reduced-density amorphous InGaZnO$_4$ (ρ = 4.75 g cm⁻³), O atom (bonded to 2 In and 2 Zn; 2.70 Å from the defect) at an O vacancy holding one H (charge +1; as H on metal; the missing O was bonded to 2 In, 1 Ga and 1 Zn; nearest metals Zn at 2.1 Å, Ga at 2.2 Å, In at 2.6 Å, In at 2.7 Å and Ga at 3.3 Å) by DFT-r2SCAN (remark: such values missed their lab check; a learned potential made the glass) => quadrupole coupling C_Q of ¹⁷O -3.33 MHz, field-gradient asymmetry η 0.37
low-density amorphous SiO$_2$ network, one CO molecule, most favorable site in one cell, center to nearest glass atom 3.02 Å before insertion, shortest contact after insertion 3.00 Å for C–O, no thermal motion by r²SCAN+rVV10 (remark: the glass is a bond-switching model) => Bader charge of the molecule 0.00 e, bond length in the molecule 1.137 Å, largest displacement of an atom of the glass 0.02 Å, strain energy of the glass 0.00 eV